compound  space group  case  theory  remark  result
α-TiCr₂  -  yttrium-on-chromium substitution (Y_Cr), 1 in 16  r²SCAN+rVV10  -  substitution energy 3.70 eV
dihafnium sulfide  #194  indium-on-hafnium substitution (In_Hf), 1 in 16  LDA  -  density of states within about 0.4 eV of the Fermi level 0.421 states/eV per atom
La₂In (0 0 1) surface  #62  9.8 Å film  BLYP  -  density of states within about 0.2 eV of the Fermi level 1.306 states/eV per atom
Bi₂VSbO₈  #82  -  PBEsol+U  -  hole mass (harmonic mean over directions) 1.274 m_e
BaSc₂Pt₂  #139  neutral scandium-on-platinum antisite (Sc_Pt), 25-atom cell  HSE  -  density of states within about 0.4 eV of the Fermi level 0.732 states/eV per atom
Sr₂Ir  #225  -  v2-sregTM  -  density of states within about 0.2 eV of the Fermi level 0.913 states/eV per atom; mean Fermi velocity 3.448 10⁵ m/s
HPbOI  -  phosphorus-on-oxygen substitution (P_O) in a sheet, 25% P  vdW-DF-cx  doubtful  net spin moment of the cell 0.163 μB; largest spin moment on one atom 0.037 μB
Pd3B  Pnma  Pt substituting for Pd (13-fold site), 1 in 24  r²SCAN  -  lattice constant a 5.481 Å; lattice constant b 7.655 Å; lattice constant c 4.856 Å; mean distance from the doped site to its 2 nearest neighbours 2.127 Å; change in volume per atom 0.198 %
RuRh₈ (1 0 0) surface  #139  16.0 Å film  WC  -  work function 4.38 eV
SrAgGa₆  #123  -  HSE  -  calculated band gap 0.00 eV
Rh7Co2  P-31m  (0001) surface, 12.8 Å film  r²SCAN+rVV10  not the ground state  surface energy 2.14 J/m2
NbCuAl (1 0 0) surface  #107  5.7 Å film  BEEF-vdW  -  calculated band gap 0.00 eV